First-principles data

hexagonal PbAuO2 [No. 194]; revPBE; D(E) averaged from about 0.2 eV below to about 0.2 eV above E_F: 0.365 states/eV per atom
AuCdSb [F-43m]; PBE; D(E) averaged from about 0.2 eV below to about 0.2 eV above E_F: 0.304 states/eV per atom; ⟨v_F⟩: 8.905 10⁵ m/s
CrTaTe4 [P-6m2]; LDA; D(E) averaged from about 0.2 eV below to about 0.2 eV above E_F: 0.657 states/eV per atom; maximum local spin moment: 0.000 μ_B
hexagonal tungsten carbide [No. 186]; r2SCAN; D(E) averaged from about 0.2 eV below to about 0.2 eV above E_F: 0.393 states/eV per atom
tetragonal ordered CdSe0.5Te0.5 [No. 123], on the lattice of Sn2SeTe; LDA; D(E) averaged from about 0.2 eV below to about 0.2 eV above E_F: 0.492 states/eV per atom; ⟨v_F⟩: 4.097 10⁵ m/s
LuYAg6 [R-3m]; rVV10; D(E) averaged from about 0.2 eV below to about 0.2 eV above E_F: 0.551 states/eV per atom
monoclinic V2Ta2CN3 [No. 12]; PBE; D(E) averaged from about 0.2 eV below to about 0.2 eV above E_F: 0.440 states/eV per atom
tetragonal HfTi2BaO6 [No. 123], on the lattice of SrTi2HfO6; PBE; D(E) averaged from about 0.2 eV below to about 0.2 eV above E_F: 0.472 states/eV per atom